Simulation summary

Compound	Space group	Method	Electron effective mass [electron masses]
K3EuSb2O6	P-3m1	DFT-r2SCAN	7.00
LiSr2Fe2N3 (lithium strontium iron nitride)	#15	DFT-r2SCAN	1.60